Cd5Se4Te [I4/m, #87] was studied in PBEsol, where its volume equals 23.2 Å³/atom. Within PET-OMAD-S (machine-learned potential), SrLuCuSe3 [Cmcm, #63] is found to have a volume of 23.0 Å³/atom. Within PBEsol, Al5P3As2 [Cm, #8] (2 GPa) is found to have a volume of 20.9 Å³/atom. Within PET-OMat-S (machine-learned potential), BaSn2Ge2 [I4/mmm, #139] is found to have a volume of 29.5 Å³/atom.